Calculated properties

* Al in place of Si at the interface of IrSi(001) on Si(111), 0.65×10¹⁴ per cm²: DFT-r2SCAN (remark: another sort of site lies lower; the contact is strongly strained; an idealized interface; this method failed its lab check) segregation energy (from the interior of Si) -1.48 eV, segregation energy (from the interior of IrSi) -0.39 eV
* Se substituting for Si at the WSi2(110)/Si(001) interface, 1.12×10¹⁴ atoms/cm²: DFT-r2SCAN (remark: the reference site may not be converged; an idealized interface; this method failed its lab check) segregation energy (from the interior of Si) -1.98 eV, segregation energy (from the interior of WSi2) -2.91 eV, partition energy (inside WSi2 less inside Si) 0.92 eV
* Ga in place of Si at the interface of Er3Si5(0001) on Si(111), 0.65×10¹⁴ per cm²: DFT-r2SCAN (remark: a nearly equal site gives another shift; the reference site may not be converged; an idealized interface; this method failed its lab check) segregation energy (from the interior of Si) -0.74 eV, segregation energy (from the interior of Er3Si5) 0.04 eV
* hydrogen interstitial defect at the interface of SiO2 with silicon (110), abrupt model, 1.59×10¹⁴ atoms/cm²: DFT-HSE06 (remark: another sort of site lies lower; a nearly equal site gives another shift; an idealized interface; this method failed its lab check) segregation energy (from the interior of Si) -0.23 eV
* C substituting for Si at the NiSi(100)/Si(111) interface, 0.65×10¹⁴ atoms/cm²: DFT-r2SCAN (remark: another sort of site lies lower; the contact is strongly strained; an idealized interface; this method failed its lab check) segregation energy (from the interior of Si) -0.29 eV, segregation energy (from the interior of NiSi) -2.26 eV
* Cu as an interstitial at the interface of Si0.5Ge0.5 on Si(110), 1.19×10¹⁴ per cm²: DFT-HSE06 (remark: the alloy is an ordered stand-in) segregation energy (from the interior of Si) 0.02 eV, segregation energy (from the interior of Si0.5Ge0.5) -0.14 eV, partition energy (inside Si0.5Ge0.5 less inside Si) 0.16 eV
* Cu as an interstitial at the interface of GaP on Si(001), 0.84×10¹⁴ per cm²: DFT-r2SCAN segregation energy (from the interior of Si) 0.00 eV, segregation energy (from the interior of GaP) -0.77 eV
* oxygen at an interfacial interstitial position in the TiSi(101)/Si(001) contact, 1.69×10¹⁴ atoms/cm²: DFT-r2SCAN (remark: another sort of site lies lower; an idealized interface; this method failed its lab check) segregation energy (from the interior of Si) -0.31 eV, segregation energy (from the interior of TiSi) -1.12 eV, partition energy (inside TiSi less inside Si) 0.81 eV, shift of the electron barrier (doped less clean) -0.07 eV